CuPt-ordered GaAs0.5Sb0.5 [R3m], neutral point defect V_Sb, 28-atom supercell, elemental reference states by GGA-PBE -> formation energy 2.18 eV
CSi5 [P-6m2] by GFN1-xTB (tight binding) -> density of states within about 0.4 eV of the Fermi level 0.141 states/eV per atom
rock-salt TiN [Fm-3m], neutral point defect O_i, cell size N_atoms = 32 by r²SCAN -> density of states within about 0.4 eV of the Fermi level 0.416 states/eV per atom
rock-salt PbSe (001) surface, 15.6 Å thin film by rSCAN -> ionization energy 4.65 eV
ordered In0.375Ga0.625Se [Cm], isolated sheet, 1L nanosheet by PBE0@PBE -> calculated band gap 3.19 eV
GeBiSbTe4 [C2/m], isolated sheet, 1L nanosheet by rev-vdW-DF2 (remark: doubtful) -> cleavage energy 0.30 J/m2
cadmium manganese oxide (Cd2Mn3O8) [P6_3mc], neutral point defect V_Cd (6-fold site), 26-atom supercell, elemental reference states by WC (remark: doubtful: it includes the strain energy of another functional's geometry) -> formation energy 3.80 eV
zincite (ZnO), (10-10) surface plane, 8.4 Å thin film by GGA-PBEsol -> electron affinity 4.87 eV; vs lab value: electron affinity 4.6 eV (single crystal, (10-10) face, sputtered and annealed, extrapolated to time zero after annealing, ARUPS)